Calculated properties

At the ωB97M-V//ωB97X-D3(BJ) level, TiF(OH)3⁺ → TiF(OH)2⁺ + OH (gas phase) (remark: not checked against measurements) shows a 0 K dissociation energy of 1.57 eV.
At the r2SCAN-D4//PBE0-D3(BJ) level, the gas-phase reaction Se(NHtBu)2 → Se(NH2)(NHtBu) + Me2C=CH2 (remark: not checked against measurements) shows a one-step activation enthalpy at 298 K of 242.8 kJ/mol.
According to GGA-PBEsol, the hcp Ru(0001) / about 10 Å of melt-quenched W5Si3 / hcp Ru(0001) junction (the lowest in energy of 3 small samples, listed from the bottom up, close-packed rows parallel) (remark: the same calculation in r2SCAN missed its lab check; a learned potential made the glass) has a rigid work of separation at the weakest rigid cut of 5.13 J m⁻², a relaxed W_sep at the weakest rigid cut of 4.13 J m⁻², a rigid work of separation between the lower Ru and the W5Si3 of 5.54 J m⁻² and a rigid-cut work of separation, W5Si3/upper Ru of 5.46 J m⁻².
According to ωB97X-D3(BJ), gaseous SrCp2⁻ (doublet, anion of: bis(cyclopentadienyl)strontium) has a Hirshfeld atomic charge of Sr of 0.12 e, a partial charge per Cp ligand (Hirshfeld) of -0.56 e, a Hirshfeld atomic spin population of strontium of 0.82 and a Hirshfeld spin population on each cyclopentadienyl ligand of 0.09.